1. Ba3P6O6N8 (space group P-3): r2SCAN meta-GGA ratio of bulk to shear moduli (K/G) 1.64, speed of sound (longitudinal) 6.26 km s⁻¹, shear wave velocity 3.63 km s⁻¹, average acoustic velocity 4.03 km s⁻¹, Debye temperature 509 K, theoretical minimum κL 1.4 W m⁻¹ K⁻¹
2. La4SiO2 (space group Cmcm): r2SCAN meta-GGA (remark: metallic, and in good metals electrons carry most of the heat) ratio of bulk to shear moduli (K/G) 1.93, speed of sound (longitudinal) 4.61 km s⁻¹, shear wave velocity 2.55 km s⁻¹, average acoustic velocity 2.84 km s⁻¹, Debye temperature 299 K, theoretical minimum κL 0.67 W m⁻¹ K⁻¹
3. Sr-Pd-Zn compound Sr2Pd4Zn5 (space group Fmmm, #69): r2SCAN meta-GGA (remark: metallic, and in good metals electrons carry most of the heat) ratio of bulk to shear moduli (K/G) 2.39, speed of sound (longitudinal) 4.09 km s⁻¹, shear wave velocity 2.12 km s⁻¹, average acoustic velocity 2.37 km s⁻¹, Debye temperature 262 K, theoretical minimum κL 0.64 W m⁻¹ K⁻¹
4. Ge2S5 (space group P-1, #2): r2SCAN+rVV10 ratio of bulk to shear moduli (K/G) 1.54, speed of sound (longitudinal) 2.76 km s⁻¹, shear wave velocity 1.63 km s⁻¹, average acoustic velocity 1.81 km s⁻¹, Debye temperature 184 K, theoretical minimum κL 0.39 W m⁻¹ K⁻¹
5. cobalt zirconium nitride CoZr6N4 (space group Cmcm, #63): r2SCAN meta-GGA (remark: metallic, and in good metals electrons carry most of the heat) ratio of bulk to shear moduli (K/G) 1.60, speed of sound (longitudinal) 7.14 km s⁻¹, shear wave velocity 4.17 km s⁻¹, average acoustic velocity 4.63 km s⁻¹, Debye temperature 573 K, theoretical minimum κL 1.5 W m⁻¹ K⁻¹
6. Sc-Mg compound Sc5Mg (space group Cm, #8): r2SCAN meta-GGA (remark: metallic, and in good metals electrons carry most of the heat) ratio of bulk to shear moduli (K/G) 1.89, speed of sound (longitudinal) 5.67 km s⁻¹, shear wave velocity 3.16 km s⁻¹, average acoustic velocity 3.52 km s⁻¹, Debye temperature 360 K, theoretical minimum κL 0.79 W m⁻¹ K⁻¹
7. Ca5MnO6 (space group C2/m): r2SCAN+U ratio of bulk to shear moduli (K/G) 1.58, speed of sound (longitudinal) 7.86 km s⁻¹, shear wave velocity 4.61 km s⁻¹, average acoustic velocity 5.11 km s⁻¹, Debye temperature 642 K, theoretical minimum κL 1.7 W m⁻¹ K⁻¹
8. C10H11BrO (space group P2_1, #4): r2SCAN+rVV10 ratio of bulk to shear moduli (K/G) 1.59, speed of sound (longitudinal) 3.42 km s⁻¹, shear wave velocity 2.00 km s⁻¹, average acoustic velocity 2.21 km s⁻¹, Debye temperature 312 K, theoretical minimum κL 0.92 W m⁻¹ K⁻¹
9. vanadium tungsten oxide V2WO6 (space group P4_2/mnm, #136): r2SCAN+U ratio of bulk to shear moduli (K/G) 2.27, speed of sound (longitudinal) 7.37 km s⁻¹, shear wave velocity 3.89 km s⁻¹, average acoustic velocity 4.34 km s⁻¹, Debye temperature 588 K, theoretical minimum κL 1.7 W m⁻¹ K⁻¹
10. GaAl2(PO4)3 (space group C2): r2SCAN meta-GGA ratio of bulk to shear moduli (K/G) 1.15, speed of sound (longitudinal) 5.19 km s⁻¹, shear wave velocity 3.29 km s⁻¹, average acoustic velocity 3.62 km s⁻¹, Debye temperature 460 K, theoretical minimum κL 1.2 W m⁻¹ K⁻¹
11. Ni-Zn-Al compound Ni3Zn2Al8 (space group Cmmm, #65): r2SCAN meta-GGA (remark: metallic, and in good metals electrons carry most of the heat) ratio of bulk to shear moduli (K/G) 1.67, speed of sound (longitudinal) 6.65 km s⁻¹, shear wave velocity 3.84 km s⁻¹, average acoustic velocity 4.26 km s⁻¹, Debye temperature 516 K, theoretical minimum κL 1.3 W m⁻¹ K⁻¹
12. Zn-Al compound Zn5Al2 (space group P4/mbm, #127): r2SCAN meta-GGA (remark: metallic, and in good metals electrons carry most of the heat) ratio of bulk to shear moduli (K/G) 3.57, speed of sound (longitudinal) 4.27 km s⁻¹, shear wave velocity 1.93 km s⁻¹, average acoustic velocity 2.17 km s⁻¹, Debye temperature 258 K, theoretical minimum κL 0.72 W m⁻¹ K⁻¹
13. Zr-Nb-Ga compound ZrNbGa6 (space group P4/mmm, #123): r2SCAN meta-GGA (remark: metallic, and in good metals electrons carry most of the heat) ratio of bulk to shear moduli (K/G) 1.29, speed of sound (longitudinal) 5.70 km s⁻¹, shear wave velocity 3.52 km s⁻¹, average acoustic velocity 3.88 km s⁻¹, Debye temperature 455 K, theoretical minimum κL 1.1 W m⁻¹ K⁻¹
14. Hf-Ni-Pt compound Hf4NiPt3 (space group Pm, #6): r2SCAN meta-GGA (remark: metallic, and in good metals electrons carry most of the heat) ratio of bulk to shear moduli (K/G) 3.43, speed of sound (longitudinal) 4.03 km s⁻¹, shear wave velocity 1.85 km s⁻¹, average acoustic velocity 2.08 km s⁻¹, Debye temperature 236 K, theoretical minimum κL 0.62 W m⁻¹ K⁻¹
15. Mg-Zr-Pt compound MgZr2Pt2 (space group P4/mbm, #127): r2SCAN meta-GGA (remark: metallic, and in good metals electrons carry most of the heat) ratio of bulk to shear moduli (K/G) 3.02, speed of sound (longitudinal) 4.53 km s⁻¹, shear wave velocity 2.17 km s⁻¹, average acoustic velocity 2.44 km s⁻¹, Debye temperature 271 K, theoretical minimum κL 0.68 W m⁻¹ K⁻¹
16. YScNiZn (space group F-43m): r2SCAN meta-GGA (remark: metallic, and in good metals electrons carry most of the heat) ratio of bulk to shear moduli (K/G) 3.26, speed of sound (longitudinal) 4.59 km s⁻¹, shear wave velocity 2.14 km s⁻¹, average acoustic velocity 2.41 km s⁻¹, Debye temperature 270 K, theoretical minimum κL 0.70 W m⁻¹ K⁻¹
17. C16H22CdN4O8 (space group P-1, #2): r2SCAN+rVV10 ratio of bulk to shear moduli (K/G) 2.70, speed of sound (longitudinal) 4.49 km s⁻¹, shear wave velocity 2.23 km s⁻¹, average acoustic velocity 2.51 km s⁻¹, Debye temperature 357 K, theoretical minimum κL 1.1 W m⁻¹ K⁻¹
18. Mn-Co compound MnCo (space group Cmmm, #65): r2SCAN meta-GGA (remark: metallic, and in good metals electrons carry most of the heat) ratio of bulk to shear moduli (K/G) 1.75, speed of sound (longitudinal) 5.80 km s⁻¹, shear wave velocity 3.31 km s⁻¹, average acoustic velocity 3.68 km s⁻¹, Debye temperature 480 K, theoretical minimum κL 1.3 W m⁻¹ K⁻¹
19. Ag2SnAsTe4 (space group P2/m, #10): r2SCAN+rVV10 (remark: metallic, and in good metals electrons carry most of the heat) ratio of bulk to shear moduli (K/G) 2.29, speed of sound (longitudinal) 3.66 km s⁻¹, shear wave velocity 1.92 km s⁻¹, average acoustic velocity 2.15 km s⁻¹, Debye temperature 216 K, theoretical minimum κL 0.47 W m⁻¹ K⁻¹
20. zirconium chromium silicide Zr2Cr3Si (space group Cmcm, #63): r2SCAN meta-GGA (remark: metallic, and in good metals electrons carry most of the heat) ratio of bulk to shear moduli (K/G) 1.46, speed of sound (longitudinal) 5.69 km s⁻¹, shear wave velocity 3.40 km s⁻¹, average acoustic velocity 3.77 km s⁻¹, Debye temperature 442 K, theoretical minimum κL 1.1 W m⁻¹ K⁻¹
21. CoNb2(P2O7)3 (space group P2_1/c, #14): r2SCAN+U ratio of bulk to shear moduli (K/G) 0.85, speed of sound (longitudinal) 5.53 km s⁻¹, shear wave velocity 3.75 km s⁻¹, average acoustic velocity 4.09 km s⁻¹, Debye temperature 514 K, theoretical minimum κL 1.3 W m⁻¹ K⁻¹
22. Pd-Ag-Au compound Pd5Ag2Au5 (space group C2/m, #12): r2SCAN meta-GGA (remark: metallic, and in good metals electrons carry most of the heat) ratio of bulk to shear moduli (K/G) 3.91, speed of sound (longitudinal) 3.78 km s⁻¹, shear wave velocity 1.65 km s⁻¹, average acoustic velocity 1.86 km s⁻¹, Debye temperature 219 K, theoretical minimum κL 0.61 W m⁻¹ K⁻¹
23. K3HS2O8 (space group C2/c, #15): r2SCAN meta-GGA ratio of bulk to shear moduli (K/G) 1.95, speed of sound (longitudinal) 4.33 km s⁻¹, shear wave velocity 2.39 km s⁻¹, average acoustic velocity 2.66 km s⁻¹, Debye temperature 329 K, theoretical minimum κL 0.87 W m⁻¹ K⁻¹
24. Nb4GaGe (space group P4/mcc): r2SCAN meta-GGA (remark: metallic, and in good metals electrons carry most of the heat) ratio of bulk to shear moduli (K/G) 1.86, speed of sound (longitudinal) 6.15 km s⁻¹, shear wave velocity 3.44 km s⁻¹, average acoustic velocity 3.83 km s⁻¹, Debye temperature 443 K, theoretical minimum κL 1.1 W m⁻¹ K⁻¹